L12 zirconium trialuminide, Lu_Zr defect, 1 in 8 | optB88-vdW | near-Fermi-level density of states (DOS, window half-width ≈ 0.4 eV) 0.413 states/eV per atom
trigonal Sn2Pd6P (space group P31m, no. 157), As_Sn defect, 1 in 12 | HSE06 | near-Fermi-level density of states (DOS, window half-width ≈ 0.4 eV) 0.214 states/eV per atom
Hf4FePt (space group P4/mcc), neutral O interstitial, 24-atom cell | r²SCAN+rVV10 | near-Fermi-level density of states (DOS, window half-width ≈ 0.4 eV) 0.869 states/eV per atom
beta′-MoO3 (space group P21/c) | SCAN+rVV10 | calculated widest band gap in the vicinity of the Fermi level 1.633 eV | calculated electronic gap between occupied and empty levels 1.633 eV; vs experimental value: MoO3 (Pnma): band gap 2.9 eV
tetragonal Co2HfB2(100) surface (space group I4/mmm, no. 139), 3.4 Å film | r2SCAN | surface energy γ 3.4 J/m2
trigonal W2Nb2STe7 (space group P3m1, no. 156), Nb_W^0 defect (next to 3 S and 3 Te), 36-atom cell | r²SCAN+rVV10 | near-Fermi-level density of states (DOS, window half-width ≈ 0.4 eV) 0.527 states/eV per atom
cubic Cr23C6 (space group Fm-3m, no. 225), Re_Cr defect (12-fold site), 1 in 23 | HSE06 | near-Fermi-level density of states (DOS, window half-width ≈ 0.4 eV) 0.503 states/eV per atom
monoclinic WTa2TeS5 (space group Cm, no. 8) | SG4 | calculated electronic band gap 0.0 eV
orthorhombic BiIn2SbO8 (space group Immm, no. 71) | SevenNet-0 (machine-learned potential) | B0 137 GPa
trigonal AlFe2(0001) surface (space group P-3m1, no. 164), 7.6 Å film | PBEsol | surface energy γ 3.0 J/m2
trigonal barium metatantalate(10-11) surface (space group P-31m, no. 162), 10.7 Å film | MACE-MPA-0+D3(BJ) (machine-learned potential) | surface energy γ 0.8 J/m2
rhombohedral AuV6 (space group R-3, no. 148) | PET-OMAD-S (machine-learned potential) | minimum optical phonon frequency ω_min at the Γ point (imaginary modes negative) 81.65 cm⁻¹
trigonal Hg2MgTe3 (space group P3m1, no. 156) | HSE06 | calculated widest band gap in the vicinity of the Fermi level 0.519 eV | calculated electronic gap between occupied and empty levels 0.519 eV
FePd5Au2 (space group I4/mmm), Os substituting for Fe, 1 in 4 | HSE06 (remark: doubtful: it includes the strain energy of another functional's geometry) | substitution energy 2.5 eV
CsCl-type RuV, Pd_V defect, 25% Pd | LDA | near-Fermi-level density of states (DOS, window half-width ≈ 0.4 eV) 0.931 states/eV per atom
trigonal In2BAs3 (space group P3m1, no. 156), Cd_In defect (site 4 of 4), 1 in 16 | PET-OMat-S (machine-learned potential) | substitution energy 0.4 eV